Relaxed structures from a DFT study of one H2O molecule in amorphous ZrSiO4

They can include metastable forms, forms that only their symmetry keeps from distorting, and reference structures, such as a clean host or a free molecule. Many lattices were held, and may come from another functional. Learned potentials proposed many of the starting structures, and made any amorphous part.

A cell of the film with one added H2O (2 H, 73 O, 18 Si and 18 Zr atoms), relaxed in r2SCAN+rVV10:
111
Lattice="10.8465 -0.001 -0.0939 0.0028 11.5066 -0.1715 -0.0939 -0.1767 11.2405" pbc="T T T"
O 1.271 6.144 -0.072
Zr 10.584 0.576 0.026
Si 5.473 2.218 0.172
O 9.015 3.335 0.159
Si 2.298 7.422 0.35
O 9.225 8.326 0.377
O 6.589 1.09 0.479
O 6.27 6.463 0.516
O 3.623 6.646 0.801
O 7.885 10.395 0.851
O 9.003 5.724 0.99
O 9.141 1.062 1.354
Si 5.089 7.048 1.414
Si 7.659 0.444 1.508
Zr 2.916 1.234 1.485
O 1.982 2.981 1.544
O 1.33 7.94 1.527
O 5.131 8.667 1.492
O 4.867 2.754 1.591
Si 8.873 4.155 1.569
Si 8.79 9.293 1.639
Zr 0.093 6.138 1.83
O 3.566 10.857 1.806
O 0.786 0.731 1.976
O 7.446 3.885 2.224
O 10.344 4.148 2.321
O 10.13 10.115 2.253
Si 4.282 9.6 2.538
O 8.031 8.509 2.785
O 5.103 6.276 2.866
O 10.372 7.441 3.003
O 7.215 0.46 3.05
Zr 5.551 4.062 3.097
O 1.567 5.679 3.147
Si 0.02 -0.04 3.177
O 3.24 8.509 3.233
Zr 1.645 3.606 3.37
Zr 1.086 8.783 3.462
O 5.245 10.132 3.698
O 2.849 1.847 3.801
O 3.582 4.413 3.764
O 1.264 10.772 3.787
O 9.945 0.846 4.057
O 5.387 2.067 4.188
Zr 3.331 6.477 4.162
O 8.627 5.708 4.269
Zr 8.902 7.686 4.454
Zr 6.117 0.14 4.687
O 8.585 3.068 4.801
O 6.36 4.485 4.812
O 10.391 9.134 4.854
Si 3.952 1.994 4.994
O 1.698 7.669 5.039
O 0.782 3.052 5.133
Si 7.93 4.544 5.142
Si 9.081 1.595 5.186
H 1.291 10.95 5.329
O 7.531 8.729 5.395
O 7.887 0.653 5.803
O 4.244 0.633 5.87
O 3.881 6.518 6.004
O 3.895 3.21 6.065
O 1.195 10.684 6.289
O 5.923 10.488 6.394
O 9.967 7.113 6.45
O 9.931 1.717 6.612
Zr 0.576 8.553 6.58
Si 0.392 2.825 6.677
O 8.102 4.944 6.701
Si 6.983 9.302 6.748
H 1.825 11.159 6.876
O 10.7 4.195 7.207
O 1.472 2.108 7.609
Si 4.445 3.437 7.575
O 6.256 8.141 7.587
O 8.151 9.987 7.704
O 6.075 3.527 7.768
Zr 9.513 5.703 7.776
O 2.308 8.531 7.787
Zr 4.695 0.03 7.934
Zr 3.352 6.676 7.918
Zr 8.296 0.602 8.031
O 3.808 4.748 8.198
O 6.484 0.861 8.439
O 4.056 2.052 8.371
O -0.064 9.383 8.38
O 2.689 11.319 8.383
O 1.405 6.061 8.599
O 8.386 2.758 8.936
O 5.009 9.974 9.013
Si 6.922 3.64 9.133
Si 5.684 8.506 9.089
O 9.202 7.224 9.194
O 4.633 7.308 9.316
Zr 2.256 1.807 9.428
O 7.602 5.091 9.415
Zr 1.694 9.814 9.396
Zr 9.169 9.262 9.601
O 10.351 4.603 9.714
O 9.012 -0.074 9.78
Si 1.145 5.018 9.788
O 10.749 1.98 9.888
Si 9.64 3.138 9.982
O 2.024 3.725 9.994
O 7.021 8.451 10.036
O 6.049 3.138 10.407
O 2.434 8.388 10.526
Zr 7.839 6.633 10.77
O -0.013 9.968 10.76
O 1.715 0.369 10.895
O 3.968 1.386 10.882

A cell of the film with one added H2O (2 H, 73 O, 18 Si and 18 Zr atoms), relaxed in r2SCAN+rVV10:
111
Lattice="10.8465 -0.001 -0.0939 0.0028 11.5066 -0.1715 -0.0939 -0.1767 11.2405" pbc="T T T"
Zr 10.604 0.527 0.071
Si 5.472 2.214 0.18
O 8.99 3.418 0.169
Si 2.287 7.48 0.325
O 9.238 8.351 0.356
O 6.592 1.092 0.487
O 6.256 6.456 0.487
O 3.604 6.663 0.729
O 7.937 10.429 0.861
O 9.004 5.785 1.016
O 9.148 1.128 1.329
Si 5.057 7.024 1.385
Si 7.683 0.477 1.516
Zr 2.918 1.208 1.51
O 1.967 2.961 1.545
O 1.349 7.985 1.54
O 5.123 8.641 1.496
O 4.866 2.749 1.597
Si 8.87 4.214 1.591
Si 8.824 9.308 1.635
Zr 0.121 6.189 1.833
O 3.569 10.836 1.85
O 0.804 0.681 2.035
O 7.445 3.929 2.239
O 10.343 4.192 2.333
O 10.157 10.104 2.293
Si 4.295 9.569 2.559
O 5.059 6.232 2.824
O 8.057 8.488 2.755
O 7.235 0.479 3.057
Zr 5.534 4.067 3.079
O 1.602 5.674 3.074
O 10.426 7.444 3.083
Si 0.073 11.434 3.096
O 3.263 8.479 3.275
Zr 1.635 3.612 3.35
Zr 1.146 8.796 3.534
O 5.288 10.1 3.694
O 2.85 1.837 3.782
O 3.59 4.377 3.787
O 1.274 10.735 3.91
O 9.92 0.807 4.076
O 5.384 2.058 4.182
O 8.545 5.716 4.283
Zr 3.351 6.453 4.26
Zr 8.885 7.674 4.435
Zr 6.114 0.13 4.683
O 8.576 3.056 4.768
O 6.313 4.448 4.827
Si 3.948 1.979 4.972
O 10.434 9.103 5.005
O 0.778 2.942 5.107
Si 7.884 4.511 5.132
O 1.739 7.649 5.098
Si 9.051 1.582 5.178
O 7.585 8.8 5.377
O 7.854 0.664 5.818
O 4.254 0.636 5.863
O 2.17 5.244 5.969
O 4.234 6.788 5.952
O 3.875 3.189 6.086
H 2.681 4.399 6.075
H 1.239 5.062 6.252
O 9.898 6.947 6.422
O 5.907 10.479 6.39
O 9.891 1.715 6.62
Zr 0.503 8.299 6.639
Si 0.358 2.785 6.654
O 8.061 4.844 6.706
Si 6.994 9.321 6.735
O 10.724 4.245 7.058
Si 4.478 3.41 7.603
O 6.339 8.132 7.584
O 1.417 2.158 7.665
O 2.297 8.537 7.73
O 8.146 10.016 7.705
O 6.102 3.479 7.791
Zr 9.418 5.607 7.826
Zr 3.397 6.676 7.753
Zr 4.648 0.016 7.919
Zr 8.257 0.613 8.052
O 3.866 4.766 8.141
O 10.775 9.461 8.156
O 4.038 2.054 8.39
O 2.675 11.354 8.405
O 6.443 0.84 8.466
O 1.387 6.101 8.545
O 8.408 2.759 8.964
O 4.982 9.945 8.968
Si 5.68 8.489 9.051
Si 6.938 3.636 9.16
O 9.196 7.236 9.155
O 4.609 7.298 9.216
Zr 1.707 9.819 9.298
O 7.619 5.102 9.401
Zr 2.24 1.821 9.466
Zr 9.174 9.283 9.547
O 10.372 4.578 9.653
O 9.021 -0.06 9.783
Si 1.162 5.071 9.754
Si 9.657 3.132 10.027
O 2.048 3.781 9.973
O 6.996 8.457 10.04
O -0.08 1.982 10.078
O 6.054 3.149 10.427
O 2.44 8.455 10.514
O -0.002 9.94 10.682
Zr 7.834 6.67 10.782
O 1.718 0.384 10.944
O 3.968 1.387 10.893
O 1.142 6.039 11.125

A cell of the film with one added H2O (2 H, 73 O, 18 Si and 18 Zr atoms), relaxed in r2SCAN+rVV10:
111
Lattice="10.8465 -0.001 -0.0939 0.0028 11.5066 -0.1715 -0.0939 -0.1767 11.2405" pbc="T T T"
O 1.231 6.181 -0.092
Zr 10.64 0.531 0.021
Si 5.476 2.262 0.167
O 8.97 3.407 0.218
Si 2.291 7.456 0.272
O 9.25 8.447 0.298
O 6.614 1.153 0.445
O 6.3 6.53 0.367
O 3.628 6.647 0.613
O 7.805 10.426 0.923
O 9.038 5.825 1
O 9.166 1.069 1.28
Si 5.076 7.026 1.266
O 5.113 8.646 1.41
Si 7.673 0.502 1.484
Zr 2.915 1.293 1.496
O 1.382 8.021 1.472
O 4.868 2.766 1.596
O 1.973 3.032 1.595
Si 8.88 4.267 1.603
Si 8.788 9.336 1.607
Zr 0.173 6.182 1.839
O 3.67 10.937 1.815
O 0.812 0.697 1.992
O 7.452 3.989 2.249
O 10.116 10.142 2.267
O 10.351 4.241 2.355
Si 4.341 9.624 2.472
O 5.075 6.168 2.655
O 8.069 8.426 2.692
O 7.234 0.592 3.029
O 10.463 7.481 3.038
Zr 5.544 4.09 3.062
O 1.677 5.741 3.081
Si 0.057 -0.042 3.222
O 3.283 8.572 3.19
Zr 1.685 3.682 3.415
Zr 1.195 8.824 3.477
O 5.389 10.063 3.625
O 2.842 1.895 3.816
O 3.614 4.449 3.842
O 1.271 10.763 3.851
O 9.943 0.869 4.044
O 5.381 2.095 4.181
Zr 3.485 6.52 4.247
O 8.548 5.754 4.259
Zr 8.939 7.695 4.386
H 5.532 8.569 4.451
Zr 6.14 0.191 4.636
O 8.586 3.1 4.759
O 6.311 4.507 4.808
O 5.3 7.679 4.825
Si 3.954 2.02 4.997
O 1.817 7.63 5.007
O 10.525 9.079 4.971
Si 7.883 4.552 5.111
Si 9.072 1.627 5.16
O 0.781 3.119 5.16
O 7.746 9.01 5.27
O 4.263 0.628 5.819
O 7.858 0.721 5.791
H 5.538 7.637 5.77
O 3.897 3.204 6.104
O 3.707 6.25 6.172
O 5.952 10.506 6.308
O 9.913 6.927 6.378
O 9.926 1.721 6.592
Zr 0.579 8.208 6.566
Si 7.121 9.434 6.645
Si 0.393 2.823 6.69
O 8.047 4.89 6.681
O 10.656 4.152 7.27
O 6.43 8.169 7.394
O 1.465 2.11 7.628
Si 4.443 3.418 7.612
O 2.347 8.47 7.677
O 8.222 10.086 7.658
O 6.069 3.549 7.789
Zr 9.424 5.604 7.813
Zr 4.686 0.02 7.856
Zr 3.326 6.572 8.04
Zr 8.315 0.687 8.057
O -0.013 9.432 8.142
O 6.482 0.844 8.396
O 4.08 2.009 8.367
O 3.781 4.65 8.359
O 2.725 11.319 8.395
O 1.328 6.039 8.589
O 5.046 9.909 8.847
Si 5.805 8.49 8.913
O 8.354 2.789 8.99
O 9.292 7.233 9.14
Si 6.905 3.704 9.152
O 4.825 7.253 9.164
Zr 1.747 9.77 9.197
Zr 2.283 1.818 9.432
O 7.624 5.153 9.369
Zr 9.253 9.287 9.455
O 9.018 -0.086 9.786
O 10.293 4.605 9.755
Si 1.076 5.012 9.803
O 10.692 1.973 9.93
O 7.127 8.507 9.879
O 1.943 3.717 10.033
Si 9.605 3.136 10.056
O 2.458 8.312 10.347
O 6.035 3.223 10.43
O 0.093 9.954 10.579
Zr 7.912 6.714 10.744
O 1.741 0.478 10.945
O 3.976 1.442 10.88

A cell of the film with one added H2O (2 H, 73 O, 18 Si and 18 Zr atoms), relaxed in r2SCAN+rVV10:
111
Lattice="10.8465 -0.001 -0.0939 0.0028 11.5066 -0.1715 -0.0939 -0.1767 11.2405" pbc="T T T"
O 1.261 6.067 -0.022
Zr 10.592 0.471 0.056
Si 5.45 2.146 0.226
O 8.916 3.385 0.179
Si 2.293 7.366 0.329
O 9.274 8.258 0.443
O 6.562 0.994 0.485
O 6.328 6.638 0.622
O 3.659 6.639 0.748
O 7.982 10.359 0.868
O 9.026 5.742 1.052
O 9.124 1.096 1.299
Si 5.05 7.168 1.428
O 4.977 8.802 1.413
O 2.77 10.415 1.397
Si 7.683 0.412 1.489
O 2.105 2.83 1.605
O 4.976 2.773 1.641
Si 8.889 4.166 1.609
O 1.438 7.879 1.592
Zr 2.998 1.035 1.74
Si 8.905 9.28 1.663
Zr 0.118 6.161 1.894
O 0.777 0.759 2.025
O 7.483 3.932 2.309
O 10.39 4.121 2.3
Si 3.983 9.786 2.291
O 10.217 10.129 2.284
O 4.536 11.267 2.799
O 5.052 6.422 2.895
O 8.104 8.599 2.884
O 7.259 0.383 3.041
O 10.42 7.553 3.02
Zr 5.559 4.081 3.123
O 1.567 5.637 3.188
H 6.902 9.134 3.243
Si 0.05 0.004 3.26
Zr 1.662 3.558 3.36
O 3.319 8.723 3.388
Zr 1.179 8.914 3.477
O 6.016 9.472 3.744
O 3.603 4.428 3.799
O 2.898 1.85 3.857
O 1.248 10.853 3.943
O 9.856 0.867 4.023
O 5.451 2.15 4.244
Zr 3.335 6.484 4.211
O 8.764 5.678 4.29
Zr 6.01 0.057 4.537
H 5.978 8.841 4.483
Zr 9.076 7.622 4.565
O 8.539 3.072 4.839
O 6.383 4.638 4.802
Si 4.014 2.024 5.031
O 1.721 7.647 4.987
O 10.489 9.141 5.035
O 0.802 2.976 5.144
Si 7.943 4.571 5.149
Si 8.981 1.572 5.169
O 7.542 8.411 5.503
O 7.763 0.646 5.747
O 4.305 0.617 5.835
O 3.896 3.192 6.142
O 3.858 6.502 6.07
O 5.888 10.33 6.262
O 10.064 6.95 6.458
O 9.876 1.632 6.581
Zr 0.648 8.333 6.647
Si 0.368 2.728 6.674
O 8.077 4.969 6.715
Si 6.972 9.207 6.75
O 10.645 4.096 7.198
O 6.241 8.087 7.638
O 8.149 9.941 7.64
O 1.393 2.026 7.68
Si 4.458 3.392 7.653
O 2.384 8.501 7.725
O 6.091 3.475 7.809
Zr 9.502 5.583 7.84
Zr 4.663 -0.04 7.875
Zr 8.283 0.562 7.993
Zr 3.405 6.653 8.02
O 3.861 4.722 8.283
O -0.006 9.449 8.274
O 6.468 0.777 8.367
O 4.058 1.994 8.426
O 2.74 11.254 8.366
O 1.417 5.995 8.62
O 8.384 2.706 8.972
O 5.058 9.963 9.016
Si 5.722 8.501 9.141
Si 6.918 3.582 9.187
O 9.239 7.186 9.192
O 4.691 7.3 9.421
Zr 1.702 9.828 9.414
Zr 2.245 1.72 9.471
O 7.59 5.045 9.475
Zr 9.19 9.233 9.537
O 9.029 -0.127 9.736
O 10.349 4.542 9.728
Si 1.15 4.954 9.822
O 10.727 1.949 10.032
O 2.027 3.661 10.019
O 7.097 8.466 10.041
Si 9.614 3.09 10.051
O 6.016 3.045 10.421
O 2.322 8.205 10.373
O -0.052 9.848 10.741
O 1.632 0.22 10.759
Zr 7.872 6.621 10.807
O 3.924 1.277 11.049

A cell of the film with one added H2O (2 H, 73 O, 18 Si and 18 Zr atoms), relaxed in r2SCAN+rVV10:
111
Lattice="10.8453 0.2097 0.1719 0.2125 11.2093 -0.0007 0.1742 0.0019 11.5786" pbc="T T T"
O 3.603 1.164 0.162
Zr 3.854 7.855 0.3
O 3.128 9.69 0.377
O 9.495 0.998 0.517
Zr 10.731 5.243 0.696
O 1.216 0.581 0.781
Zr 7.107 10.059 0.943
Si 2.944 11.229 0.88
O 10.252 7.228 1.145
O 5.945 8.488 1.104
O 6.807 0.931 1.18
O 10.761 9.96 1.32
Si 10.612 0.367 1.513
O 1.458 5.069 1.706
O 7.765 5.449 1.903
O 5.067 2.54 1.955
Zr 6.167 6.646 1.951
Si 10.166 8.597 1.974
O 4.097 6.938 2.126
O 8.61 9.031 2.382
O 3.362 11.083 2.448
O 10.036 4.496 2.601
O 10.33 0.928 3.002
Si 8.468 4.508 3.007
Zr 6.427 1.312 3.085
Si 4.439 3.446 3.142
O 6.546 10.483 3.061
O 7.668 3.086 3.231
O 2.86 3.319 3.334
O 5.151 4.925 3.258
O 11.03 8.456 3.369
Zr 1.189 4.407 3.498
Si 3.24 10.256 3.82
O 3.727 8.749 3.922
O 6.272 7.477 3.983
Zr 4.176 6.84 4.255
Zr 8.018 9.834 4.336
O 1.677 10.213 4.338
O 7.879 0.693 4.444
O 5.229 2.612 4.407
O 2.431 5.753 4.463
Si 0.445 9.18 4.495
O 8.252 5.101 4.55
O 10.789 3.176 4.752
O 4.119 11.255 4.765
Zr 9.772 1.344 4.922
O 10.012 10.366 4.959
Zr 6.659 3.832 5.218
O 10.716 5.962 5.32
O 8.87 8.01 5.332
O 5.75 5.524 5.72
O 0.551 8.09 5.729
O 8.417 2.86 5.901
Zr 7.006 7.088 5.918
O 2.381 1.84 6.104
O 7.151 9.797 6.136
Si 3.444 0.604 6.186
Zr 9.852 4.244 6.22
O 3.569 7.21 6.241
Si 9.99 7.205 6.214
Zr 1.769 6.286 6.39
O 1.272 4.188 6.626
O 10.47 1.348 6.923
O 8.66 6.132 6.912
O 2.968 10.571 6.941
O 4.732 1.169 6.961
O 6.231 3.308 7.23
Si 2.126 2.966 7.253
O 6.003 7.663 7.43
O 7.63 0.785 7.623
Si 7.428 10.425 7.622
O 10.735 6.91 7.726
Si 4.959 2.487 7.867
O 3.588 3.361 7.858
O 9.299 3.901 8.162
Si 0.162 1.115 8.27
O 2.409 6.112 8.269
Zr 4.267 7.246 8.286
O 8.7 9.686 8.313
O 1.265 2.328 8.481
Zr 7.764 2.498 8.549
Si 2.533 10.242 8.466
O 6.076 10.229 8.458
O 2.475 8.634 8.588
O 1.118 10.97 8.746
Zr 8.989 5.789 9.097
O 4.913 5.654 9.206
O 5.643 2.037 9.251
O 3.726 10.817 9.412
O 9.803 1.656 9.506
Zr 1.154 7.188 9.545
O 8.325 7.529 9.642
Si 9.065 8.977 9.743
O 7.322 4.813 9.764
Si 5.159 10.104 9.762
O 10.659 8.824 9.872
O 4.855 8.495 9.969
H 1.579 3.341 10.181
O 10.631 5.926 10.272
Si 5.829 5.115 10.419
O 7.746 2.202 10.618
O 1.709 3.929 10.95
O 2.459 7.023 11.029
O 8.514 9.75 11.041
O 5.922 10.786 11.014
Si 9.328 2.16 11.05
O 5.24 3.801 11.135
H 2.621 3.851 11.273
Zr 5.598 1.868 11.436
O 9.867 3.598 11.49
O 5.757 6.264 11.582

A cell of the film with one added H2O (2 H, 73 O, 18 Si and 18 Zr atoms), relaxed in r2SCAN+rVV10:
111
Lattice="10.8453 0.2097 0.1719 0.2125 11.2093 -0.0007 0.1742 0.0019 11.5786" pbc="T T T"
O 3.388 1.165 0.244
Zr 4.13 7.805 0.397
O 9.405 0.952 0.495
O 3.427 9.654 0.455
Zr 7.186 10.333 0.722
O 1.262 11.187 0.728
Zr 10.305 5.27 0.803
Si 2.883 11.1 0.93
O 6.144 8.681 1.01
O 6.698 1.135 1.126
O 10.245 7.318 1.084
O 8.085 5.395 1.395
Si 10.43 0.278 1.548
O 1.204 4.996 1.594
H 1.91 6.499 1.584
O 2.304 7.416 1.587
O 9.913 10.018 1.648
Zr 6.769 7.021 1.98
O 4.842 2.445 2.094
Si 9.962 8.465 2.146
O 4.829 6.821 2.272
H 2.386 7.741 2.507
O 3.146 11.068 2.535
O 8.416 8.312 2.692
Si 8.287 4.546 2.799
O 9.899 4.477 2.794
O 6.806 10.519 2.853
O 10.346 1.03 2.966
Zr 6.42 1.352 3.094
O 7.504 3.143 3.06
Si 4.241 3.232 3.372
O 11.028 8.465 3.385
O 2.654 3.184 3.461
Zr 1.092 4.402 3.522
O 4.873 4.69 3.721
O 3.527 8.591 3.723
O 7.575 5.514 3.897
Si 3.166 10.143 3.852
O 2.399 5.848 4.341
Zr 4.357 6.754 4.316
O 6.29 7.96 4.334
Zr 7.907 9.756 4.387
O 7.823 0.722 4.5
O 5.209 2.433 4.53
O 1.644 10.153 4.498
Si 0.385 9.148 4.566
Zr 9.718 1.367 4.849
O 10.893 3.102 4.753
O 4.197 11.046 4.761
O 9.947 10.354 4.91
Zr 6.51 4.033 5.105
O 10.639 5.853 5.257
O 8.434 3.195 5.549
O 8.86 8.042 5.487
O 0.501 7.999 5.745
O 5.743 5.744 5.789
O 2.469 1.714 6.054
Si 3.56 0.501 6.17
Si 9.941 7.069 6.206
Zr 6.959 7.315 6.163
O 7.134 9.866 6.213
Zr 10.009 4.114 6.305
Zr 1.82 6.301 6.328
O 3.587 7.183 6.277
O 1.412 4.162 6.461
O 8.614 5.994 6.808
O 10.37 1.528 6.873
O 3.109 10.463 6.934
O 4.8 1.125 6.984
Si 2.205 2.916 7.131
O 6.266 3.346 7.155
O 7.657 0.918 7.627
O 5.89 7.797 7.645
O 3.645 3.387 7.7
O 10.707 6.723 7.694
Si 7.488 10.554 7.66
Si 5.003 2.515 7.801
Si 0.172 1.16 8.189
O 9.325 3.852 8.193
O 8.817 9.795 8.227
O 1.291 2.343 8.34
O 2.371 6.05 8.25
Si 2.543 10.209 8.422
Zr 4.219 7.174 8.505
O 1.118 10.971 8.54
Zr 7.717 2.608 8.632
O 2.442 8.611 8.59
O 6.183 10.348 8.556
Zr 9.096 5.787 9.044
O 5.583 2.202 9.276
O 5.049 5.606 9.327
O 8.4 7.555 9.434
O 3.7 10.8 9.414
O 9.866 1.624 9.496
Zr 1.268 7.11 9.612
Si 9.159 8.991 9.609
O 7.461 4.81 9.779
O 10.733 8.759 9.836
Si 5.162 10.15 9.77
O 4.954 8.555 10.024
O 10.679 5.873 10.343
Si 6.029 5.189 10.545
O 7.782 2.227 10.613
O 2.944 6.99 10.678
O 8.529 9.779 10.86
Si 9.364 2.123 11.003
O 5.881 10.957 10.998
O 5.477 3.914 11.367
Zr 5.382 1.96 11.507
O 10.022 3.485 11.51
O 6.112 6.432 11.597

A cell of the film with one added H2O (2 H, 73 O, 18 Si and 18 Zr atoms), relaxed in r2SCAN+rVV10:
111
Lattice="10.8453 0.2097 0.1719 0.2125 11.2093 -0.0007 0.1742 0.0019 11.5786" pbc="T T T"
O 3.677 1.181 0.243
Zr 3.902 7.892 0.275
O 9.573 0.942 0.472
O 3.137 9.754 0.504
Zr 10.287 5.355 0.808
Si 2.802 0.105 1.027
O 1.294 0.686 0.954
Zr 7.114 10.105 0.965
O 5.983 8.497 1.145
O 6.825 0.962 1.222
O 10.143 7.355 1.226
O 10.892 9.985 1.308
Si 10.671 0.393 1.521
O 1.173 4.923 1.464
O 7.833 5.437 1.649
O 5.08 2.58 1.939
Zr 6.16 6.642 1.937
Si 10.176 8.726 2.035
O 4.091 6.931 2.056
O 8.65 9.237 2.41
O 3.416 11.163 2.588
O 9.887 4.567 2.773
O 10.271 0.909 2.991
Si 8.292 4.591 2.976
Zr 6.351 1.33 3.114
Si 4.413 3.493 3.091
O 6.518 10.507 3.103
O 7.54 3.161 3.205
O 2.829 3.392 3.191
O 5.134 4.967 3.193
Zr 1.12 4.399 3.377
O 11.005 8.577 3.438
O 3.623 8.72 3.847
O 6.174 7.527 3.935
Si 3.242 10.257 3.916
Zr 4.109 6.835 4.21
O 7.835 5.376 4.335
O 7.861 0.786 4.435
O 5.147 2.676 4.397
O 2.333 5.775 4.364
Zr 8.018 9.922 4.379
O 1.686 10.245 4.476
Si 0.428 9.232 4.613
O 10.946 3.141 4.678
Zr 9.766 1.425 4.852
O 4.203 11.139 4.883
O 10.019 10.457 5.09
Zr 6.599 3.9 5.195
O 10.664 5.862 5.337
O 8.834 8.011 5.314
O 8.498 3.082 5.682
O 5.584 5.542 5.706
Zr 6.948 7.052 5.808
O 0.485 8.038 5.757
O 2.468 1.694 6.236
Si 9.914 7.123 6.189
O 3.484 7.213 6.183
O 7.186 9.916 6.161
Si 3.558 0.468 6.332
Zr 10.073 4.088 6.349
Zr 1.741 6.251 6.352
O 1.416 4.124 6.609
O 8.592 6.088 6.848
O 10.41 1.835 6.885
O 4.874 1.16 6.963
O 3.212 10.411 7.118
O 6.329 3.325 7.228
Si 2.245 2.906 7.303
O 5.947 7.728 7.302
O 7.734 0.858 7.626
Si 7.479 10.509 7.649
O 10.678 6.797 7.715
Si 5.063 2.483 7.858
O 3.701 3.353 7.859
O 1.028 10.982 8.105
Si 0.184 1.235 8.17
O 9.311 3.92 8.232
O 2.402 6.079 8.245
Zr 4.245 7.321 8.217
O 8.729 9.738 8.346
O 1.34 2.337 8.524
O 6.14 10.309 8.497
Zr 7.807 2.539 8.631
O 2.43 8.575 8.568
Si 2.433 10.233 8.612
Zr 8.966 5.846 9.032
O 4.922 5.75 9.184
O 5.722 2.059 9.267
O 9.868 1.649 9.496
Zr 1.181 7.084 9.537
O 3.734 10.883 9.452
O 8.261 7.559 9.635
O 7.329 4.853 9.728
Si 9.031 8.982 9.757
Si 5.165 10.177 9.755
O 4.843 8.564 9.941
O 10.632 8.759 9.873
H 0.691 9.715 10.19
O 10.568 5.92 10.323
O 1.544 10.243 10.263
Si 5.835 5.178 10.384
O 7.819 2.21 10.666
Si 9.414 2.135 11.044
O 2.468 7.126 11.024
H 2.099 9.896 11.012
O 5.946 10.806 11.035
O 5.333 3.85 11.129
O 8.545 9.757 11.079
Zr 5.635 1.921 11.452
O 9.958 3.544 11.543
O 5.766 6.336 11.544

A cell of the film with one added H2O (2 H, 73 O, 18 Si and 18 Zr atoms), relaxed in r2SCAN+rVV10:
111
Lattice="10.8453 0.2097 0.1719 0.2125 11.2093 -0.0007 0.1742 0.0019 11.5786" pbc="T T T"
O 3.502 1.103 0.141
O 2.921 9.701 0.24
Zr 3.795 7.888 0.267
O 9.588 0.973 0.572
Zr 10.331 5.306 0.793
Zr 7.09 10.041 0.972
Si 2.976 11.146 0.983
O 5.949 8.453 1.073
O 6.733 0.892 1.242
O 10.136 7.308 1.181
O 10.815 9.979 1.328
O 1.325 0.569 1.38
O 1.188 4.872 1.504
Si 10.621 0.367 1.661
O 7.748 5.402 1.717
Zr 6.088 6.61 1.914
O 4.955 2.44 1.976
Si 10.144 8.672 2.004
O 4.006 7.072 2.117
O 8.61 9.144 2.399
O 3.704 10.745 2.375
O 9.863 4.513 2.741
Si 8.27 4.531 2.997
O 10.107 0.875 3.09
Si 4.357 3.448 3.097
O 5.02 4.947 3.062
O 6.548 10.432 3.126
Zr 6.29 1.25 3.16
O 7.507 3.099 3.242
O 2.776 3.335 3.278
Zr 1.082 4.369 3.426
O 10.976 8.496 3.403
Si 3.363 10.17 3.847
O 6.232 7.408 3.904
Zr 4.131 6.748 4.241
O 3.846 8.706 4.172
O 1.755 10.156 4.265
O 5.135 2.696 4.415
O 7.902 5.261 4.419
O 2.311 5.775 4.359
Zr 8.053 9.87 4.387
O 7.793 0.727 4.534
Si 0.475 9.178 4.541
O 3.987 0.139 4.641
O 10.877 3.103 4.731
Zr 9.72 1.371 4.984
O 10.074 10.395 5.094
Zr 6.636 3.809 5.251
O 8.854 7.961 5.319
O 10.661 5.822 5.363
O 5.59 5.462 5.635
O 0.544 8.01 5.714
O 8.496 2.982 5.806
Zr 6.977 6.979 5.795
Si 3.602 0.562 6.139
O 2.462 1.719 6.176
O 3.541 7.071 6.238
Si 9.931 7.097 6.204
O 7.175 9.784 6.161
Zr 10.068 4.059 6.407
Zr 1.745 6.238 6.372
O 1.422 4.126 6.571
O 3.275 10.393 6.779
O 4.888 1.158 6.896
O 8.613 6.046 6.882
O 10.46 1.714 6.987
Si 2.249 2.916 7.262
O 6.345 3.3 7.289
O 5.985 7.553 7.345
O 7.688 0.776 7.594
Si 7.466 10.418 7.638
O 10.686 6.836 7.725
O 3.712 3.32 7.827
Si 5.07 2.445 7.866
Si 2.583 10.15 8.228
O 1.14 10.888 8.165
Si 0.266 1.163 8.313
O 9.286 3.88 8.277
O 2.37 6.051 8.271
Zr 4.268 7.159 8.257
O 8.737 9.699 8.347
O 1.352 2.377 8.483
O 2.455 8.564 8.472
O 6.116 10.222 8.478
Zr 7.83 2.427 8.645
Zr 8.936 5.821 9.078
O 4.915 5.566 9.181
O 5.686 1.961 9.271
O 3.685 10.776 9.277
O 9.804 1.579 9.492
Zr 1.134 7.135 9.537
O 8.341 7.566 9.695
Si 5.122 10.086 9.722
O 7.336 4.859 9.85
Si 9.094 9.009 9.784
O 4.814 8.478 9.917
O 10.694 8.846 9.906
O 10.581 5.91 10.313
O 1.151 0.841 10.378
Si 5.806 5.086 10.436
H 2.05 1.19 10.538
H 1.392 11.103 10.59
O 7.802 2.132 10.689
O 2.462 7.001 10.982
O 5.842 10.747 11.021
Si 9.408 2.089 11.069
O 8.524 9.802 11.07
O 5.334 3.739 11.171
Zr 5.552 1.81 11.467
O 9.946 3.53 11.498
O 5.616 6.25 11.568
